First-principles data

| formula | space group | method | remark | result |
|---|---|---|---|---|
| CsAgC2 | P42/mmc | r²SCAN + SOC | - | valence spin splitting 0.00 meV; valence spin splitting coefficient α 0.00 eV Å; conduction spin splitting 0.00 meV; conduction spin splitting coefficient α 0.00 eV Å |
| Pd8PtBi2 | Immm | r2SCAN | - | permittivity at 633 nm (ε1) -11; permittivity at 633 nm (ε2) 21 |
| Ba3Zn2In3 | Cmcm | r2SCAN | - | computed band gap 0.00 eV |
| Cs6RuF12 | R-3 | r2SCAN | - | magnetisation 0.086 T; spin polarisation at Fermi level -100 % |
| ScZrFe4 | F-43m | r2SCAN | - | computed band gap 0.00 eV |
| La2PBr2 | P-3m1 | r²SCAN+rVV10 | - | colour CIELAB (L*) 46; colour CIELAB (a*) 6; colour CIELAB (b*) -13; colour CIELAB (C*) 14 |
| InTi2(PO4)3 | R-3c | r²SCAN+U | - | electrons per atom (filled shells, P 3p) 1.0; band centre from the valence band top (filled shells, P 3p) -6.29 eV; electrons per atom (filled shells, O 2p) 5.0; band centre from the valence band top (filled shells, O 2p) -3.97 eV |
| C15H8F5NO3 | P21 | r²SCAN+rVV10 shifted to the HSE06 gap | - | refractive index at 589 nm (nearly perpendicular to the bc plane) 1.56; refractive index at 589 nm (along b) 1.77; refractive index at 589 nm (at 6° from c) 1.94 |
| La2MgGa | P4/mmm | r2SCAN | - | magnetisation 0.017 T; spin polarisation at Fermi level 27 % |
| Li3SmDy2Se6 | C2/m | r2SCAN | 4f levels left out | energy above hull 1 meV/atom; density 5.72 g/cm³ |
| Sc4Rh3 | R-3m | r2SCAN | - | wavelength (dip in reflectance) 390 nm; reflectance (dip in reflectance) 35 % |
| BiHfSbO6 | P-31c | HSE06 | - | computed least direct gap 3.49 eV; computed band gap with spin-orbit coupling 3.13 eV; computed least direct gap with spin-orbit coupling 3.13 eV |